Calculated properties

Task: estimate the r2SCAN+rVV10 result for pinacolborane adsorbed on bare Cu(111) (0.88 nm² cell).
Answer: molecular E_ads, negative for exothermic adsorption -0.73 eV